DFT results

AgCd2GaS4 [I-42m]; HSE06; ε_inf 5.39; refractive index (RI) 2.32; double refraction 0.031; sub-gap reflectivity R 0.158; clamped-ion polarisability 26.6 Å³ per formula unit
Ba2LaCu2TaO8 [P4/mmm]; HSE06; ε_inf 4.78; refractive index (RI) 2.19; double refraction 0.166; sub-gap reflectivity R 0.138; clamped-ion polarisability 25.3 Å³ per formula unit
Nb2Co2GaSb [I-42d]; HSE06; ε_inf 20.3; refractive index (RI) 4.50; double refraction 0.005; sub-gap reflectivity R 0.405; clamped-ion polarisability 20.3 Å³ per formula unit
wurtzite AlP [P63mc]; HSE06; ε_inf 7.26; refractive index (RI) 2.69; double refraction 0.054; sub-gap reflectivity R 0.210; clamped-ion polarisability 6.64 Å³ per formula unit; vs experimental value: AlP (F-43m): electronic permittivity = 7.54, refractive index = 2.97 (at the band gap energy)
CaCoP2O7 [P-1]; r2SCAN+U and HSE06; ε_inf 2.85; lattice contribution to the static dielectric constant 5.88; refractive index (RI) 1.69; double refraction 0.017; sub-gap reflectivity R 0.066; clamped-ion polarisability 11.5 Å³ per formula unit
Ca2PI [R-3m]; r2SCAN and r2SCAN+rVV10; ε_inf 5.45; lattice contribution to the static dielectric constant 5.52; refractive index (RI) 2.33; double refraction 0.076; sub-gap reflectivity R 0.160; clamped-ion polarisability 16.7 Å³ per formula unit
CaGe(BO3)2 [R-3]; r²SCAN; ε_inf 3.11; lattice contribution to the static dielectric constant 5.64; refractive index (RI) 1.76; double refraction 0.118; sub-gap reflectivity R 0.076; clamped-ion polarisability 9.86 Å³ per formula unit
C9H11MnN9O2 [C2/c]; r2SCAN+rVV10 and HSE06; ε_inf 3.00; lattice contribution to the static dielectric constant 1.20; refractive index (RI) 1.73; double refraction 0.419; sub-gap reflectivity R 0.072; clamped-ion polarisability 29.3 Å³ per formula unit
kotoite-type Cd3(BO3)2; r²SCAN; ε_inf 3.51; lattice contribution to the static dielectric constant 6.04; refractive index (RI) 1.87; double refraction 0.038; sub-gap reflectivity R 0.092; clamped-ion polarisability 14.1 Å³ per formula unit
Tl3AsO4 [P63]; r²SCAN; ε_inf 4.25; lattice contribution to the static dielectric constant 7.82; refractive index (RI) 2.06; double refraction 0.047; sub-gap reflectivity R 0.120; clamped-ion polarisability 21.4 Å³ per formula unit
Li2FeBr4 [Cmmm]; r2SCAN+U and HSE06; ε_inf 3.42; lattice contribution to the static dielectric constant 6.63; refractive index (RI) 1.85; double refraction 0.079; sub-gap reflectivity R 0.089; clamped-ion polarisability 17.5 Å³ per formula unit
BaSrZn2O2Se2 [P3m1]; r²SCAN; ε_inf 4.88; lattice contribution to the static dielectric constant 6.06; refractive index (RI) 2.21; double refraction 0.242; sub-gap reflectivity R 0.142; clamped-ion polarisability 23.5 Å³ per formula unit